DFT results

interstitial C at the 52.2° Σ75 asymmetric GB in bcc W with (3 4̄ 0)/(2 1̄1 10) planes (MLIP stability rank 96/135 (rank 1 most stable), solute coverage 0.66 atoms/nm²) was studied in DFT-r2SCAN, where its d_min(C-W) equals 1.97 Å, its carbon solute charge by Bader partitioning equals -1.69 e and its Voronoi volume of the carbon solute atom equals 9.6 Å^3.